orthorhombic FePtB2 (Pmc2_1)
functional: DFT-PBE
remark: doubtful: it includes the strain energy of another functional's geometry
ΔH_f: -0.07 eV per atom

hexagonal TaMoSe4 (P-6m2)
functional: rev-vdW-DF2
ΔH_f: -0.76 eV per atom

Fe2PtNi (P4/mmm)
functional: DFT (LDA)
remark: doubtful: it includes the strain energy of another functional's geometry
ΔH_f: -0.10 eV per atom

rhombohedral Pb3CdS4 (R-3m)
functional: DFT-PBEsol
ΔH_f: -0.54 eV per atom